Calculated properties

* tetragonal BaLaGaO$_{4}$ [I4mm], (100) surface plane, 9.9 Å film: DFT-PBE mean nearest-neighbour (NN) spacing 2.137 Å, film thickness (nucleus to nucleus) 8.513 Å, minimum nearest-neighbour distance 1.863 Å
* tetragonal ordered PbS$_{0.5}$Se$_{0.5}$ [P4/nmm], (100) surface plane, 4.3 Å film: DFT-r2SCAN mean nearest-neighbour (NN) spacing 2.772 Å, film thickness (nucleus to nucleus) 2.192 Å, minimum nearest-neighbour distance 2.724 Å
* hexagonal CoCu [P$\bar{6}$m2], (11$\bar{2}$0) surface plane, 6.1 Å film: DFT-PBEsol mean nearest-neighbour (NN) spacing 2.359 Å, film thickness (nucleus to nucleus) 4.917 Å, minimum nearest-neighbour distance 2.287 Å
* rock-salt calcium telluride [Fm$\bar{3}$m], (110) surface plane, 8.9 Å film: DFT-PBEsol mean nearest-neighbour (NN) spacing 3.052 Å, film thickness (nucleus to nucleus) 6.927 Å, minimum nearest-neighbour distance 3.019 Å
* In, (100) film, about 8 Å thick, with Sn for the outermost In: DFT-PBEsol mean nearest-neighbour (NN) spacing 3.065 Å, thickness between the outermost atoms 6.019 Å, distance from a substituent to the closest unsubstituted atom of the slab 3.010 Å
* PbSiCTe [R3m], sheet, 2 layers: rVV10 mean nearest-neighbour (NN) spacing 2.167 Å, thickness between the outermost atoms 12.58 Å, mean interlayer d-spacing 8.331 Å
* orthorhombic TiWO$_{5}$ [Pmn2$_{1}$], (100) surface plane, 5.7 Å film: DFT-PBE mean nearest-neighbour (NN) spacing 1.782 Å, film thickness (nucleus to nucleus) 5.824 Å, minimum nearest-neighbour distance 1.695 Å
* Pb$_{2}$SO, ultrathin sheet: DFT-PBE mean nearest-neighbour (NN) spacing 2.628 Å, thickness between the outermost atoms 2.516 Å, avg. distance from O to its 4 NNs 2.628 Å, avg. distance from S to its 4 NNs 2.628 Å
* orthorhombic AuGa [Pnma], (001) surface plane, 16.1 Å film: DFT-PBE mean nearest-neighbour (NN) spacing 2.642 Å, film thickness (nucleus to nucleus) 14.75 Å, minimum nearest-neighbour distance 2.611 Å
* tetragonal RhCuAl$_{2}$ [P4/mmm], (110) surface plane, 6.3 Å film: DFT-PBEsol mean nearest-neighbour (NN) spacing 2.541 Å, film thickness (nucleus to nucleus) 4.359 Å, minimum nearest-neighbour distance 2.494 Å
* rhombohedral ordered InSe$_{0.5}$S$_{0.5}$ [R3m], ultrathin sheet, 4 layers: PBE+D3(BJ) mean nearest-neighbour (NN) spacing 2.593 Å, thickness between the outermost atoms 29.78 Å, mean interlayer d-spacing 8.170 Å
* monoclinic ordered GeSe$_{0.5}$Te$_{0.5}$ [P2$_{1}$/m], ultrathin sheet, 1 layer: rev-vdW-DF2 mean nearest-neighbour (NN) spacing 2.648 Å, thickness between the outermost atoms 8.789 Å, unit-cell edge length a 4.079 Å, lattice parameter b 4.288 Å